DFT results

formula	system	theory	remark	barrier to migrate 10 Å from its lowest site [eV]
interstitial Ni in amorphous Hf2Si2O5N2	charge +1, mean over cells	r2SCAN	not checked against measurements; a learned potential made the glass	1.92
an extra Mn atom in amorphous Si2N2O	charge +1, mean over cells	DD-PBE0 on r2SCAN geometries	not checked against measurements; a learned potential made the glass; the guest binds to a flaw of the glass in some cells; may be too low, as a lower state was found; a lower path may be missing	1.97
interstitial W in amorphous GeSe	charge 0, mean over cells	HSE06 on r2SCAN geometries	not checked against measurements; a learned potential made the glass; a saddle is unconfirmed; a lower path may be missing	3.47
an extra In atom in amorphous Ta3N5	charge +3, mean over cells	DD-PBE0 on r2SCAN geometries	not checked against measurements; a learned potential made the glass; a lower path may be missing	3.79
additional Cu atom dissolved in a-SiC:H (42% H)	charge +1, mean over cells	r2SCAN+rVV10 on r2SCAN geometries	not checked against measurements; the glass is a bond-switching model	1.41
additional Sn atom dissolved in a-SiC:H (42% H)	charge 0, mean over cells	r2SCAN	not checked against measurements; the glass is a bond-switching model; a lower path may be missing	2.77
interstitial Co in amorphous As2Se3	charge +1, mean over cells	PBEsol on r2SCAN geometries	the same calculation in r2SCAN missed its lab check; a learned potential made the glass; the guest binds to a flaw of the glass in some cells; a lower path may be missing	1.05
an extra Ni atom in amorphous WO3	charge +2, mean over cells	HSE06 on r2SCAN geometries	not checked against measurements; a learned potential made the glass	1.89
extra Co atom in low-density amorphous SiO2	charge +1, mean over cells	r2SCAN+rVV10 on r2SCAN geometries	not checked against measurements; the glass is a bond-switching model	0.69